r²SCAN+rVV10 gives YAlO3(001) grown on Mo(110) (remark: this method missed its lab check) an out-of-plane high-frequency dielectric constant of the film of 3.94.
r²SCAN+rVV10 predicts that ScAl3N4(010) grown on WC(11-20) (remark: this method missed its lab check) has an out-of-plane high-frequency dielectric constant of the film of 4.80.